{"compound": "amorphous Si3N4 with 4.3 NH2 and 4.3 NH per nm²", "system": "HfCl4 adsorbed, 1.16 nm² cell", "method": "r2SCAN+rVV10", "remark": "one patch of a glass that a learned potential made; the slab has a lower form", "change in the cell's dipole moment on adsorption (positive if its positive end points outward) [e Å]": -1.10, "ZPE correction to the adsorption energy [eV]": 0.05, "molar entropy of adsorption (harmonic) at 250 °C and 1 bar [J/(mol K)]": -188}
{"compound": "SiOCH model surface of methylated a-SiO2 (2.8 Si-CH3/nm², 1.4 OH/nm²)", "system": "(1,3-cyclohexadiene)(p-cymene)ruthenium adsorbed, 1.45 nm² cell", "method": "r2SCAN+rVV10", "remark": "one patch of a glass that a learned potential made; the slab may have a lower form", "change in the cell's dipole moment on adsorption (positive if its positive end points outward) [e Å]": -0.11, "ZPE correction to the adsorption energy [eV]": 0.05, "molar entropy of adsorption (harmonic) at 250 °C and 1 bar [J/(mol K)]": -214}
{"compound": "bare (110) face of tungsten", "system": "tricarbonyl(trimethylenemethane)ruthenium adsorbed, 1.13 nm² cell", "method": "r2SCAN+rVV10", "remark": "the adsorbed molecule has a nearly broken bond", "change in the cell's dipole moment on adsorption (positive if its positive end points outward) [e Å]": 0.09, "ΔΦ_ads [eV]": -0.15, "ZPE correction to the adsorption energy [eV]": -0.20, "molar entropy of adsorption (harmonic) at 250 °C and 1 bar [J/(mol K)]": -245}
{"compound": "bare (0001) face of ruthenium", "system": "N,N-dimethylaniline adsorbed, 1.01 nm² cell", "method": "r2SCAN+rVV10", "change in the cell's dipole moment on adsorption (positive if its positive end points outward) [e Å]": 0.96, "ΔΦ_ads [eV]": -1.75, "ZPE correction to the adsorption energy [eV]": -0.05, "molar entropy of adsorption (harmonic) at 250 °C and 1 bar [J/(mol K)]": -228}